Computed values

Calculations on polar o-Hf0.25Zr0.75O2 with 3.12% of the cations replaced by Ba and 1.56% of the O sites left vacant as compensation (relaxed lattice parameters and positions (zero stress), one Zr24Hf7BaO63 SQS, no configurational averaging) with r2SCAN+rVV10 yield a mean q_B(Ba) of 1.53 e, a mean q_B(Zr) of 2.68 e, a mean q_B(Hf) of 2.73 e and a mean q_B(O) of -1.35 e.